Calculated properties

N substituting for O in magnesia (charge +1, spin 1, about D3d symmetry, nucleus: Mg with 5 O at 2.01 to 2.10 Å and 1 N at 2.22 Å, 2.22 Å from the atom with the most spin, mean of 6 alike) was studied in DD-PBE0 on HSE06 geometries (remark: the isotropic part lacks core polarization), where its isotropic hyperfine constant a(²⁵Mg) equals 1.68 MHz and its axial component b of the ²⁵Mg hyperfine tensor (A_∥ = A_iso + 2b) equals -0.60 MHz.